When the (101̄0) surface plane of Mo₂Zn in P3̄m1 (slab thickness = 15.3 Å) is calculated with GGA-PBEsol, the D(E) averaged from about 0.2 eV below to about 0.2 eV above EF is 0.721 states/eV per atom. When the (0001) surface of Mg3YSc3 in P63/m (10.5 Å film) is calculated with r2SCAN+D3(BJ)-ATM, the D(E) averaged from about 0.2 eV below to about 0.2 eV above EF is 1.602 states/eV per atom. When the (001) surface of Ni4InSn6 in I-42m (14.1 Å film) is calculated with DFT-LDA, the D(E) averaged from about 0.2 eV below to about 0.2 eV above EF is 0.488 states/eV per atom. We ran GGA-PBEsol on a (111)-oriented film of Sn₃Y (≈11-Å-thick layer) (remark: doubtful) and found that its D(E) averaged from about 0.2 eV below to about 0.2 eV above EF is 0.635 states/eV per atom. We ran HISS on the (100) surface plane of Ge₂Mn₂Yb in I4/mmm (slab thickness = 5.8 Å) and found that its D(E) averaged from about 0.2 eV below to about 0.2 eV above EF is 0.320 states/eV per atom, its degree of spin polarisation around EF is -6.15 % and its maximum atom-resolved spin moment is 3.731 Bohr magnetons. We ran HSE06 hybrid DFT on a nanosheet of CoPtSe₄ in P2/m (N = 3 layers) and found that its D(E) averaged from about 0.2 eV below to about 0.2 eV above EF is 0.302 states/eV per atom. We ran BEEF-vdW on the (001) surface plane of Mo₃W₄ in C2/m (slab thickness = 10.4 Å) and found that its D(E) averaged from about 0.2 eV below to about 0.2 eV above EF is 0.885 states/eV per atom. We ran PBEsol+D3(BJ) on Bi₂CaZn₂ in P3̄m1 and found that its D(E) averaged from about 0.2 eV below to about 0.2 eV above EF is 0.067 states/eV per atom. When CHf₂Mg in R3̄m is calculated with r2SCAN meta-GGA, the D(E) averaged from about 0.2 eV below to about 0.2 eV above EF is 0.433 states/eV per atom and the average electron speed at the Fermi level is 3.949 10⁵ m/s. When the (001) surface of PtCuAl4 in C2/m (21.1 Å film) is calculated with GGA-PBEsol, the D(E) averaged from about 0.2 eV below to about 0.2 eV above EF is 0.372 states/eV per atom. We ran HSE06 hybrid DFT on the (010) surface plane of AuCa₂Pd in P2₁/m (slab thickness = 8.9 Å) and found that its D(E) averaged from about 0.2 eV below to about 0.2 eV above EF is 0.418 states/eV per atom. We ran MGGAC on the (110) surface plane of NRhZr₃ in Cmcm (slab thickness = 12.5 Å) and found that its D(E) averaged from about 0.2 eV below to about 0.2 eV above EF is 0.673 states/eV per atom. We ran TASK on the (110) surface plane of AlCuPdZn in P4mm (slab thickness = 10.7 Å) and found that its D(E) averaged from about 0.2 eV below to about 0.2 eV above EF is 0.302 states/eV per atom. We ran r2SCAN meta-GGA on the (110) surface plane of Ni₃Pd in P4/mmm (slab thickness = 7.3 Å) and found that its D(E) averaged from about 0.2 eV below to about 0.2 eV above EF is 1.280 states/eV per atom, its degree of spin polarisation around EF is -78.11 % and its maximum atom-resolved spin moment is 0.878 Bohr magnetons. We ran HSEsol on the (110) surface plane of CoSn₄ in Ccce (slab thickness = 10.9 Å) and found that its D(E) averaged from about 0.2 eV below to about 0.2 eV above EF is 0.314 states/eV per atom. When the (100) surface plane of BNi₃ in Cmcm (slab thickness = 4.1 Å) is calculated with DFT-LDA, the D(E) averaged from about 0.2 eV below to about 0.2 eV above EF is 1.252 states/eV per atom.